| compound | case | functional | remark | Bader charge of the reacting H atom at the transition state [e] |
|---|---|---|---|---|
| SnO2(110) (rutile, P4_2/mnm, clean surface) | etch step *OH + *OH → *O + H2O(g) (H2O forming from OH and a neighbouring OH; once the site has reacted with 2 HBr), A_cell = 1.29 nm² | r2SCAN+rVV10 | sensitive to the slab's thickness; charges from the smooth valence density | 0.63 |